Computed values

When a parallel-stacked MgBr₂ (top)/ZrSe₂ (bottom) bilayer in the AbC AbC configuration (site letters run upward, cations lowercase and anions uppercase, layers constrained to equal in-plane lattice constants) is calculated with r²SCAN+rVV10 (remark: not checked against measurements), the interlayer spacing between the facing atomic planes is 3.215 Å, the electrostatic potential step (vacuum above minus below) is 123.4 mV, the interlayer shear mode of rigid layers is 15.6 cm-1, the interlayer breathing mode of rigid layers is 31.1 cm-1 and the electron transfer from the lower layer to the upper is -2.85 ×10¹² cm⁻².

When F diffusion along the coincidence interface of Rh(111) with TiN(001) (16:11 supercell match, relative rotation 4.3°, with the strain (2.4% and -0.8%) applied to TiN) is calculated with RPBE (remark: the same calculation in r2SCAN missed its lab check; an idealized interface), the segregation energy from its most stable site in bulk Rh (negative if bound) is -2.43 eV.

We ran r²SCAN on r²SCAN+rVV10 geometries on the adsorbed product of the step O-H* + O-Hf(C5H5)(NMe2)2* → (O)2Hf(C5H5)(NMe2)* + HNMe2 (earlier: HfCp(NMe2)3 binds at O-H and loses NMe2 as HNMe2) on HfO₂(001) (monoclinic, hydroxylated, bridging OH at 7.6 nm⁻²) (surface coverage 0.95 nm⁻²) (remark: the product may have lower forms) and found that its shift of the vacuum level by the adsorbate (relative to the adsorbate-free surface) is -0.56 eV.

When K on Zr's site in ZrB2 [P6/mmm] is calculated with RPBE on r²SCAN geometries (remark: not checked against measurements; may not be converged with the cell's size), the solution energy (against bulk K and bulk Zr) is 7.44 eV.

We ran optB88-vdW//rev-vdW-DF2 on the reaction Ti(CH3)2Cp2(g) + 6 Al(CH3)2Cl(g) + 13/2 H2(g) → Al3Ti(s) + 3 Al(CH3)Cl2(g) + 2 CpH(g) + 11 CH4(g) (remark: this method missed its lab check, putting depositions too far uphill) and found that its electronic reaction energy is -5.85 eV, its reaction free energy with each gas at 1 bar (200 °C) is -5.61 eV, its reaction free energy with each gas at 1 bar (300 °C) is -5.75 eV and its reaction free energy with each gas at 1 bar (400 °C) is -5.85 eV.

We ran DLPNO-CCSD(T)/CBS//B3LYP-D4 plus ωB97M-V/SMD solvation on the aqueous cleavage of the Si-B bond of SiH2(OH)-BH3⁻ (a cluster model of boron-doped silicon) by F⁻ with NH4⁺ (microsolvated by 3 additional H2O, c(preassociated etchant) = 1 mol/L, direct path without an adduct) (remark: this method missed its lab check) and found that its Gibbs energy of the product complex relative to the separated reactants (25 °C) is -66.9 kJ/mol.

When a Cl atom (bonded to N of the surface) of reacted ClF3 (split into Cl (on N) and 3 × F (on Si)) on bare β-Si3N4(0001) (coverage 0.67 per nm²) is calculated with PBEsol ΔSCF on r²SCAN+rVV10 geometries (remark: its lab check passed, but had no case like this; the surface is metastable, as it has a lower form; other products may be lower; less sure, as electrons probably drifted into a level that the hole pulls down), the core-level Cl 2p3/2 binding energy (from the vacuum level of the adsorbate-free surface, calibrated to one measured line) is 206.22 eV.

When the (10-10) surface of Hf1 S2 [P-3m1] (1T polytype, 15.7 Å slab, relaxed in the 1×1 cell, cut between atomic planes 1.05 Å apart, with S outermost on both sides, for the S atom 2.21 Å below the outermost atom) is calculated with r²SCAN+rVV10 (remark: may depend on the slab's thickness), the outward displacement from the bulk site is 0.06 Å, the lateral displacement from the bulk site is 0.13 Å, the Bader charge is -1.12 e and the shortest S-Hf distance is 2.496 Å.